Simulation summary

With MACE-MPA-0 (machine-learned potential), we obtain for Cd$_{\mathrm{Al}}$ in Al$_{4}$CuMo (space group I4/mmm, tetragonal) (sublattice concentration 1/16) a substitution energy E$_{sub}$ of 0.89 eV.